DFT results

compound	symmetry	system	functional	result	experimental value
eta-Hf3N2	R-3m	-1% biaxial strain parallel to (0001)	DFT (r2SCAN)	lattice constant a 3.176 angstrom; c lattice constant 23.45 angstrom; D_calc 13.70 g/cm3; avg. NN distance rNN 2.258 angstrom; shortest N nearest-neighbour distance 2.237 angstrom; maximum first-shell bond length around nitrogen 2.291 angstrom	unstrained Hf3N2 (ε, R-3m): a = 3.206, c = 23.26 Å (X-ray powder diffraction)
rhombohedral RuNiSi4	R-3m	-	DFT-PBEsol	lattice constant a 3.866 angstrom; c lattice constant 19.42 angstrom; D_calc 5.392 g/cm3; avg. NN distance rNN 2.355 angstrom	-